| formula | space group | method | volume [Å^3/atom] |
|---|---|---|---|
| Hf3Zr2N5 | C2/m | PET-MAD-S 1.6 (machine-learned potential) | 11.9 |